Compound  Case  Method  Remark  Result
the reaction N2O* → N2* + O* on Rh(111) precovered with 9.9 O per nm²  1.01 nm² cell  r2SCAN+rVV10//rev-vdW-DF2  not checked against measurements; the layer rearranges into a higher form than its reference, and a lower one may exist; the search may have missed a lower arrangement of the layer; the slab's lower magnetic state isn't used  reaction energy relative to isolated adsorbed species, without coadsorbate interactions -1.50 eV
HCOOH* → HCOO* + H* step on ruthenium(0001) carrying 1.9 preadsorbed 1,3-cyclohexadiene (chd) molecules per nm²  1.59 nm² cell, chd: 1,3-cyclohexadiene  rev-vdW-DF2  not checked against measurements  reaction energy relative to isolated adsorbed species, without coadsorbate interactions -1.19 eV
RuAl(110), Al/Ru-terminated: cyclo[CH<sub>2</sub>CH<sub>2</sub>CH<sub>2</sub>CH<sub>2</sub>CH<sub>2</sub>]* → cyclo[CH<sub>2</sub>CH<sub>2</sub>CH<sub>2</sub>CH<sub>2</sub>CH]* + H*  -  optB88-vdW//rev-vdW-DF2  not checked against measurements  reaction energy relative to isolated adsorbed species, without coadsorbate interactions 0.03 eV
reaction Zr(CH3)* + H* → Zr* + CH4* on Si-terminated ZrSi2(021) (axes c < a < b)  -  RPBE//rev-vdW-DF2  this method puts whole depositions too far uphill  reaction energy relative to isolated adsorbed species, without coadsorbate interactions 0.18 eV
SiHCl<sub>3</sub>* dissociation to SiCl<sub>3</sub>* + H* on the Ru/Si termination of CsCl-type RuSi(110), Si-precovered at 14.4 nm⁻²  surface cell area 0.97 nm²  r2SCAN+rVV10//rev-vdW-DF2  not checked against measurements; the surface itself rearranges  reaction energy relative to isolated adsorbed species, without coadsorbate interactions -0.41 eV
Si(110), with one H on each top Si atom  etch step (*Si)(*SiH)2SiH + F2(g) → (*Si)(*SiH)SiHF + *SiHF (F2 breaking the Si-Si chain bond), 1.25 nm² cell  HSE06-D3(BJ)//r2SCAN+rVV10 with a ωB97M-V cluster correction  not checked against measurements; the molecule's second half may instead land elsewhere or escape  reaction energy from separated reactants to product -7.03 eV
Ge(100)-(2×1):H with one H per dimer atom  etch step (*Ge)2GeCl2 → the surface without it + GeCl2(g) (GeCl2 leaving; once the site has reacted with 1 HCl), 1.28 nm² surface cell  HSE06-D3(BJ)//r2SCAN+rVV10 with a ωB97M-V cluster correction  not checked against measurements  reaction energy to the adsorbed products, before desorption 2.16 eV
elementary step SiFI<sub>2</sub>* → SiFI* + I* on the Si-terminated (210) surface of HfSi (cell with b < c < a)  -  r2SCAN+rVV10//rev-vdW-DF2  not checked against measurements  reaction energy relative to isolated adsorbed species, without coadsorbate interactions -0.02 eV
non-crystalline SiO<sub>2</sub> bearing 4.1 surface OH groups per nm²  reaction O-H* + O-Sn(iPr)(NMe2)2* → (O)2Sn(iPr)(NMe2)* + HNMe2 (later ligand exchange; following O-H* + Sn(iPr)(NMe2)3 → O-Sn(iPr)(NMe2)2* + HNMe2; the grafted Sn is bonded to one O of the surface), 1.45 nm² supercell  HSE06-D3(BJ)//r2SCAN+rVV10  not checked against measurements; one patch of a glass that a learned potential made  reaction energy to the separated products, at the best site found 0.41 eV
step SiH<sub>3</sub>Cl* → SiH<sub>2</sub>Cl* + H* on EtCp-precovered CoSi(100) (Co/Si termination, 1.9 EtCp nm⁻²)  surface cell area 1.56 nm²  RPBE//rev-vdW-DF2  not checked against measurements; it may split as it lands  reaction energy relative to isolated adsorbed species, without coadsorbate interactions 0.00 eV
the reaction W(C2H5)Cl5* + H* → WCl5* + C2H6* on W(110)  -  rev-vdW-DF2  this method puts whole depositions too far uphill  reaction energy relative to isolated adsorbed species, without coadsorbate interactions -2.85 eV
(110) ZnF<sub>2</sub>  ligand transfer F* + AlCl(CH3)2 → Cl* + AlF(CH3)2, which hands Cl to a top Zn atom (originally bonded to 5 F; already with 1 Cl in place of as many F), 1.65 nm² surface cell  ωB97M-V//r2SCAN+rVV10  not checked against measurements  energy change of reaction at infinite separation of reactants and products, using the lowest-energy form of the surface found -0.48 eV
Al(CH3)Cl2(a) → AlCl2(a) + CH3(a) on the cobalt (0001) surface  -  rev-vdW-DF2  this method puts whole depositions too far uphill; a bond is so stretched that an adsorbate may be little more than its pieces  reaction energy relative to isolated adsorbed species, without coadsorbate interactions 0.09 eV
rutile GeO<sub>2</sub>(110) fluorinated to 5.6 terminal F and 5.6 bridging F per nm²  etch step *GeF2 + *O + HF(g) + H2O(g) → *GeF2-F + *O-H + H2O(g) (HF splitting its H-F bond over GeF2 and O, with H2O as the proton's relay), site Ge initially bonded to O at 1.84, 1.84, 1.86, 1.86 Å and F at 1.92, 1.92 Å, 1.07 nm² cell  HSE06-D3(BJ)//r2SCAN+rVV10  not checked against measurements; other bonds change too; sensitive to the slab's thickness  E<sub>rxn</sub> (non-interacting products minus non-interacting reactants) 1.30 eV
a-HfAl<sub>2</sub>O<sub>5</sub>  reaction Hf-O + NH3 → Hf-NH2 + H-O of one molecule with one Hf-O bond, lowest obtained in a survey of bonds of the same type  PBE0-D3(BJ) on r2SCAN+rVV10 geometries  the same calculation in r2SCAN+rVV10 missed its lab check on reaction energies; a learned potential made the glass; the search is unsure in glasses with a metal  reaction energy ΔE referenced to the isolated molecule and the bare glass, negative if favorable -0.58 eV
NH(ads) + O(ads) → OH(ads) + N(ads) on Al-terminated NiAl(100)  -  optB88-vdW//rev-vdW-DF2  not checked against measurements  reaction energy relative to isolated adsorbed species, without coadsorbate interactions 0.31 eV
hydroxylated α-Al<sub>2</sub>O<sub>3</sub>(0001), with 15.3 bridging OH per nm²  reaction O-H* + O-In(OH)2* → (O)2In(OH)* + H2O (condensation; following O-H* + InMe3 → O-InMe2* + CH4 and then O-InMe2* + H2O → O-InMe(OH)* + CH4 and then O-InMe(OH)* + H2O → O-In(OH)2* + CH4; the grafted In is bonded to one O and two OH of the surface), 1.37 nm² supercell  r2SCAN+rVV10  not checked against measurements  energy of reaction including desorption of the gaseous product 1.43 eV; reaction energy to the separated products, at the best site found 0.99 eV; reaction energy to the adsorbed products, before desorption 0.64 eV; gaseous product desorption energy 0.79 eV
otherwise uncovered silicon (001) surface with 2×1 periodicity  reaction I* + H* → HI(g) (recombinative desorption) at facing atoms of two dimer rows (Si-I and Ge-H), 2.36 nm² surface cell  RPBE//r2SCAN+rVV10  not checked against measurements; a state with two lone dangling bonds may have a lower, spin-polarized form  energy change of reaction, final state = separated products 1.47 eV
reaction Zr(CH3O)(MeCp)(CH3)* → Zr(MeCp)(CH3)* + CH3O* on Al-terminated D023-ZrAl3(110)  -  optB88-vdW//rev-vdW-DF2  this method puts whole depositions too far uphill  reaction energy relative to isolated adsorbed species, without coadsorbate interactions -0.23 eV
the reaction cyclo[C(CHO)CHCHCHCH]* + O* → cyclo[C(CO)CHCHCHCH]* + OH* on Pt(111)  -  optB88-vdW//rev-vdW-DF2  not checked against measurements  reaction energy relative to isolated adsorbed species, without coadsorbate interactions -0.45 eV
fivefold-coordinated site on GaF<sub>3</sub>(01-12)  ligand transfer F* + BCl3 → Cl* + BFCl2, which hands Cl to a top Ga atom (originally bonded to 5 F; already with 2 Cl in place of as many F), 2.01 nm² surface cell  ωB97M-V//r2SCAN+rVV10  not checked against measurements; other bonds change too  energy of the separated products relative to the separated reactants -0.20 eV; reaction energy before product desorption, relative to the separated reactants -1.02 eV; E<sub>des</sub> of the gaseous product 0.82 eV
a-Al<sub>3</sub>O<sub>3</sub>N  reaction Al-N + HCl → Al-Cl + H-N of one molecule with one Al-N bond, mean of representative bonds, n = 3  r2SCAN+rVV10  this method missed its lab check on reaction energies; a learned potential made the glass; the search is unsure in glasses with a metal; many such bonds gave no path; at some sites the attacked bond doesn't fully break; at some sites it includes a lasting rearrangement of the glass  reaction energy ΔE referenced to the isolated molecule and the bare glass, negative if favorable 2.02 eV
β-Si<sub>3</sub>N<sub>4</sub>(0001) with mixed NH<sub>2</sub> (6.0 per nm²) and NH (6.0 per nm²) termination  reaction N-SiH2(NHtBu)* + NH2 → N-SiH2(NH2)* + NHtBu (ligand's substitution by a radical; following N-H* + SiH2(NHtBu)2 → N-SiH2(NHtBu)* + tBuNH2; the grafted Si is bonded to one NH of the surface), 1.50 nm² surface cell  HSE06-D3(BJ)//r2SCAN+rVV10 with a CCSD(T) cluster correction  not checked against measurements  reaction energy with both reactants and products at infinite separation -0.17 eV; reaction energy ΔE, separated reactants → adsorbed products (before desorption) -0.55 eV; product desorption energy 0.37 eV
surface reaction Si(CH<sub>3</sub>)(CHCH<sub>2</sub>)* → SiCHCH<sub>2</sub>* + CH<sub>3</sub>* on η2 CuAl(001) (Al/Cu termination, b < c < a setting)  -  optB88-vdW//rev-vdW-DF2  not checked against measurements  reaction energy relative to isolated adsorbed species, without coadsorbate interactions 0.27 eV